Computed values

MS2 run on Sn₂GeSi₅ [P1] finished: calculated band gap = 0.57 eV
PBEsol run on In₅GaSe₈ [I-4] finished: calculated band gap = 0.00 eV
HSE06 run on Ca₂AsH [P4/nmm] finished: calculated band gap = 1.48 eV
HSE06 run on Ti₃VC₃ [Cmcm] finished: calculated band gap = 0.00 eV
GW (G0W0@HSE06) run on C₄H₁₁NO₂S [Pmn2₁], +2.25% shear deformation between [100] and [001] finished: calculated band gap = 9.37 eV
WC run on Ag₇Si₂ [P-3m1] finished: calculated band gap = 0.00 eV
PBEsol run on GeSiCSn [I212121] finished: calculated band gap = 0.35 eV
evGW@r2SCAN run on As2SO2 [P1], P1 order with 44% unlike pairs finished: calculated band gap = 4.90 eV
HSE06+D3 run on C₂₂H₁₇N [C2], at a pressure of 1 GPa finished: calculated band gap = 3.66 eV
r2SCAN run on Hf₄Fe₄Co₂Rh₂AlIn₃ [Fmm2] finished: calculated band gap = 0.00 eV
PBEsol run on Hf₅Al [P-62m], at the lattice parameters of Ti₅Al finished: calculated band gap = 0.00 eV
PBEsol run on PbZn₄S₃Se₂ [C2/m] finished: calculated band gap = 0.00 eV
HSEsol run on Mn8Ge [I4/mmm], +0.8% biaxial strain in the (001) plane finished: calculated band gap = 0.00 eV
HSE06+D3(BJ) run on BiSb3As4S4 [Cm] finished: calculated band gap = 0.00 eV
HSE06 run on Fe₂Te₃O₁₂ [P2₁/c] (remark: not the ground state) finished: calculated band gap = 3.55 eV
PBEsol run on Cs2SnF2Br2Cl2 [Fmmm], on the lattice of Cs2GeF2Br2Cl2 finished: calculated band gap = 2.50 eV